r2SCAN run on La2Mg4FeCu (space group Amm2) finished: density of electronic states at εF = 0.57 per eV per atom
r2SCAN run on hexagonal ZrRh6Si4 (space group #187) finished: interband imaginary permittivity ε″ at 3 eV = 16, interband imaginary permittivity ε″ at 5 eV = 10